[PBE0-D3(BJ)] gas-phase reaction Sc(Me-amd)Cp2 → Sc(CH3NC(CH2)NCH3)Cp + CpH, Me-amd: N,N'-dimethylacetamidinate (remark: the same calculation in ωB97M-V missed its lab check on main-group barriers; the saddle lies below the separated products): activation enthalpy at 298 K (one step) = 215.2 kJ/mol, activation entropy at 298 K and 1 bar (one step) = -48 J/(mol K)
[CCSD(T)//ωB97M-V] gas-phase reaction Ni(dmap)2 → NiH(dmap) + CH3N(CH3)CH2C(CH3)O, dmap: 1-dimethylamino-2-propoxide (remark: the same calculation in ωB97M-V missed its lab check on main-group barriers; the saddle lies below the separated products; a ground state's spin is unsure; the products need a change of spin): activation enthalpy at 298 K (one step) = 166.8 kJ/mol
[CCSD(T)//PBE0-D3(BJ)] gas-phase reaction SeH(NHtBu) → Se + tBuNH2 (remark: not checked against measurements; the products need a change of spin): activation enthalpy at 298 K (one step) = 138.4 kJ/mol
[PBE0-D3(BJ)] gas-phase reaction Al(NEt2)3 + H2O → Al(NEt2)2(OH) + HNEt2 (remark: not checked against measurements; the saddle lies below the separated products; the reactants first form a complex; the barrier from the reactants' complex may be much higher): activation enthalpy at 298 K (one step, from separated reactants) = -63.6 kJ/mol, activation entropy at 298 K and 1 bar (one step, from separated reactants) = -168 J/(mol K)
[PBE0-D3(BJ)//ωB97X-D3(BJ)] the gas-phase reaction Ru(dmbd)(CO)2 + cyclo[NHSiH2NHSiH2] → RuH(cyclo[NSiH2NHSiH2])(dmbd)(CO)2, second reactant: a molecular model of a silazane ring of two Si; surface modeled: silicon nitride; dmbd: 2,3-dimethylbutadiene (remark: not checked against measurements; a structure keeps a stray imaginary mode; part of the path wasn't followed, so the barrier may be higher): activation enthalpy at 298 K (from separated reactants, singlet path) = 59.9 kJ/mol
[r²SCAN+rVV10//PBE0-D3(BJ)] gas-phase reaction Al(C2H5)2(hfac) → AlH(C2H5)(hfac) + C2H4, hfac: hexafluoroacetylacetonate (remark: the same calculation in ωB97M-V missed its lab check on main-group barriers): activation enthalpy at 298 K (one step) = 197.3 kJ/mol
[PBE0-D3(BJ)] gas-phase reaction S(NEtMe)2 → S(NHMe)(NEtMe) + C2H4 (remark: not checked against measurements): activation enthalpy at 298 K (one step) = 276.0 kJ/mol, activation entropy at 298 K and 1 bar (one step) = -6 J/(mol K)
[optB88-vdW//PBE0-D3(BJ)] the gas-phase reaction Nb(N(CH3)2)5 → Nb(CH3NCH2)(N(CH3)2)3 + HN(CH3)2 (remark: the same calculation in ωB97M-V missed its lab check on main-group barriers): activation enthalpy at 298 K (one step) = 119.5 kJ/mol
[rev-vdW-DF2//PBE0-D3(BJ)] gas-phase reaction PtO2 → Pt + O2 (remark: the same calculation in ωB97M-V missed its lab check on main-group barriers): activation enthalpy at 298 K (one step) = 398.7 kJ/mol
[ωB97M-V//ωB97X-D3(BJ)] formation of CH3Si(CH3)2SiCl3 from SiCl(CH3)3 and SiCl2 via gas-phase insertion (remark: this method missed its lab check on activation energies): activation enthalpy at 298 K (from separated reactants, singlet path) = 53.1 kJ/mol
[PBE0-D3(BJ)//ωB97X-D3(BJ)] homogeneous gas reaction in which Ni(CH2CHCH2)2 and Si2H6 swap ligands to yield NiH(CH2CHCH2) and CH2CHCH2SiH2SiH3 (remark: not checked against measurements; the saddle lies below the separated products): activation enthalpy at 298 K (from separated reactants, singlet path) = 56.2 kJ/mol
[PBE0-D3(BJ)//ωB97X-D3(BJ)] gas-phase reaction CH3C(O)OH + SiH(OSiH3)3 → H2 + Si(OSiH3)3(OC(O)(CH3)), second reactant: a molecular model of a hydride; surface modeled: silica (remark: not checked against measurements): activation enthalpy at 298 K (from separated reactants, singlet path) = 67.1 kJ/mol
[PW6B95-D3(BJ)//ωB97X-D3(BJ)] gas-phase reaction HfCp2Cl2 + Si(NH2)4 → Hf(NHSi(NH2)3)CpCl2 + CpH, second reactant: a molecular model of an amino group; surface modeled: silicon nitride (remark: not checked against measurements; another of the model's groups binds in the highest saddle, which may lie too low): activation enthalpy at 298 K (from separated reactants, singlet path) = 67.4 kJ/mol
[r²SCAN-D4//PBE0-D3(BJ)] gas-phase reaction NiCp2 + H2 → NiCpH + CpH (remark: not checked against measurements; the saddle lies below the separated products; oxidative addition wasn't searched): activation enthalpy at 298 K (one step, from separated reactants) = 145.1 kJ/mol
[PBE0-D3(BJ)] gas-phase reaction Hdmap → CH3CHCHN(CH3)CH3 + H2O, Hdmap: 1-dimethylamino-2-propanol (remark: the same calculation in ωB97M-V missed its lab check on main-group barriers): activation enthalpy at 298 K (one step) = 272.9 kJ/mol, activation entropy at 298 K and 1 bar (one step) = 10 J/(mol K)
[PW6B95-D3(BJ)//ωB97X-D3(BJ)] gas-phase reaction C6H5NH2 + SiH(NH2)3 → H2 + Si(NH2)3(NHC6H5), second reactant: a molecular model of a hydride on nitride; surface modeled: silicon nitride (remark: not checked against measurements): activation enthalpy at 298 K (from separated reactants, singlet path) = 137.9 kJ/mol
[RPBE//PBE0-D3(BJ)] gas-phase reaction Al(CH3)ClF → AlCl + CH3F (remark: the same calculation in ωB97M-V missed its lab check on main-group barriers): activation enthalpy at 298 K (one step) = 387.8 kJ/mol
[ωB97M-V//PBE0-D3(BJ)] gas-phase reaction Be(OtBu)2 → Be(OH)(OtBu) + Me2C=CH2 (remark: not checked against measurements): activation enthalpy at 298 K (one step) = 255.8 kJ/mol, Gibbs energy of activation at 298 K and 1 bar (one step) = 252 kJ/mol, Gibbs energy of activation at 500 K and 1 bar (one step) = 250 kJ/mol, Gibbs energy of activation at 700 K and 1 bar (one step) = 247 kJ/mol
[CCSD(T)//ωB97X-D3(BJ)] vapor-phase oxidative addition (OA) step PtCl2(CO)2 + SiH4 → PtH(SiH3)Cl2(CO)2 (remark: the same calculation in ωB97M-V missed its lab check on activation energies; its basis overbinds saddles with such heavy atoms, so the barrier is probably too low): activation enthalpy at 298 K (from separated reactants, singlet path) = 87.4 kJ/mol
[r²SCAN-D4//ωB97X-D3(BJ)] homogeneous gas reaction in which NbCl5 and SiH(CH3)3 swap ligands to yield NbHCl4 and SiCl(CH3)3 (remark: not checked against measurements): activation enthalpy at 298 K (from separated reactants, singlet path) = 46.0 kJ/mol
[r²SCAN-D4//PBE0-D3(BJ)] the gas-phase reaction Cu(hfac)2 → Cu(hfac)(CF3) + CF3C(O)CHCO, hfac: hexafluoroacetylacetonate (remark: the same calculation in ωB97M-V missed its lab check on main-group barriers; the saddle lies below the separated products; a bond opens before this saddle, over an unknown barrier): activation enthalpy at 298 K (one step) = 214.7 kJ/mol
[PBE0-D3(BJ)//ωB97X-D3(BJ)] the gas-phase ligand exchange ZrCl4 + Zn(C2H5)2 → Zr(C2H5)Cl3 + Zn(C2H5)Cl (remark: not checked against measurements; the saddle lies below the separated products): activation enthalpy at 298 K (from separated reactants, singlet path) = -20.4 kJ/mol
[r²SCAN-D4//ωB97X-D3(BJ)] the gas-phase reaction HfCp2Cl2 + SiH3NHSiH3 → Hf(N(SiH3)2)Cp2Cl + HCl, second reactant: a molecular model of an imide bridge; surface modeled: silicon nitride (remark: not checked against measurements; the saddle lies below the separated products): activation enthalpy at 298 K (from separated reactants, singlet path) = 57.6 kJ/mol
[PW6B95-D3(BJ)//ωB97X-D3(BJ) (ωB97X-V for some structures)] the gas-phase silylation WOCl4 + SiH4 → WO(SiH3)Cl3 + HCl (remark: not checked against measurements): activation enthalpy at 298 K (from separated reactants, singlet path) = 126.1 kJ/mol